| Crystal | System | Method | Remark | Result |
|---|---|---|---|---|
| α-cristobalite SiO2(101) surface with 4.9 single silanol groups/nm² | reaction O-Si(SiCl3)Cl2* + N2H4 → O-Si(SiCl3)Cl(NHNH2)* + HCl (co-reactant's ligand exchange; following O-H* + Si2Cl6 → O-Si(SiCl3)Cl2* + HCl; the grafted Si is bonded to one O of the surface; SiCl3 = trichlorosilyl), in-plane supercell area of 1.63 nm² | r²SCAN+rVV10 | - | outward dipole moment change Δμ per cell after the reaction step, relative to the surface before it, excluding any gas-phase product 0.20 e Å |
| hydroxylated wurtzite ZnO(10-10), with 3.0 terminal OH, 3.0 bridging OH and 3.0 H2O per nm² | etch step *Zn + *OH + HF(g) + HF(g) → *Zn-F + HF(g) + H2O(g) (HF turning OH into H2O, with a second HF as the proton's relay), simulation cell of 1.34 nm² | r²SCAN+rVV10 | - | change in outward dipole moment per cell after the reaction step and removal of any gaseous product, relative to the surface before the step -0.22 e Å |
| bare β-Si3N4(0001) slab | etch step *NH2 + *NH → *N + NH3(g) (NH3 forming from NH2 and a neighbouring NH; once the site has reacted with 3 HBr), simulation cell of 1.50 nm² | r²SCAN+rVV10 | the surface is metastable, as it has a lower form | change Δp in the outward component of the cell's electric dipole moment from the starting surface to the activated complex -0.06 e Å; highest occupied eigenvalue of the reacted slab, referenced to the vacuum level, with no gas-phase products present -6.31 eV; slab LUMO energy vs. vacuum after reaction, with any gas-phase product removed -4.22 eV; change in outward dipole moment per cell after the reaction step and removal of any gaseous product, relative to the surface before the step -0.33 e Å |
| F-covered Si(111) with one adatom bound to each topmost Si | etch step Cl2(g) → Cl (on a further Si) + Cl (on a further Si), with the surface's Si-Si and Si-Si parted, and Si-F formed (the first reaction of Cl2 near the Si-Si back bond of (*Si)SiF3; once the site has reacted with 2 F2), simulation cell of 1.15 nm² | r²SCAN+rVV10 | an adsorbed atom starts beneath the surface | change Δp in the outward component of the cell's electric dipole moment from the starting surface to the activated complex -0.28 e Å; charge q on the reacting Si at the TS geometry by Hirshfeld partitioning 0.08 e |
| H-covered Ge(110) with one adatom bound to each topmost Ge | etch step (*Ge)(*GeH)2GeH + NH3(g) → (*GeH)2GeH(NH2) + *GeH (NH3 breaking the Ge-Ge back bond), simulation cell of 1.36 nm² | r²SCAN+rVV10 | - | Δμ_z per cell (surface with adsorbed products − initial surface, z pointing out of the surface) 0.10 e Å |
| (NH2 + H)/GaN(10-10) (1 NH2 per top Ga site, 1 H per top N site) | etch step *Ga + *NH2 + HCl(g) + H2O(g) → *Ga-Cl + H2O(g) + NH3(g) (HCl turning NH2 into NH3, with H2O as the proton's relay), simulation cell of 0.99 nm² | r²SCAN+rVV10 | - | change in outward dipole moment per cell after the reaction step and removal of any gaseous product, relative to the surface before the step -0.21 e Å |
| adsorbate-free AlN(10-10) | etch step CF4(g) → CF2 (on 1 N) + 2 F (each on 1 Al), with the surface's Al-N formed, and Al-N parted (CF4 breaking its C-F bond), simulation cell of 0.93 nm² | r²SCAN+rVV10 | crowded by its periodic images | Δμ_z per cell (surface with adsorbed products − initial surface, z pointing out of the surface) -0.46 e Å |